Computed values

crystal & case & functional & remark & change in the ideal tensile strength from the perfect crystal's (that being pulled the same way in its smallest cell) [%] \\
\hline
Σ3 (111)[1-10] symmetric tilt grain boundary in CsCl-type NiAl & pulled along its normal at 0 K with the lateral lattice held, 32-site bicrystal 4.0 Å across at its narrowest with boundaries 14 Å apart & r2SCAN & not checked against measurements & -15.7 \\
Σ3 (111)[1-10] symmetric tilt grain boundary in fcc Ir & pulled along its normal at 0 K with the lateral lattice held, 12-site bicrystal 2.7 Å across at its narrowest with boundaries 13 Å apart & RPBE & not checked against measurements & -10.1 \\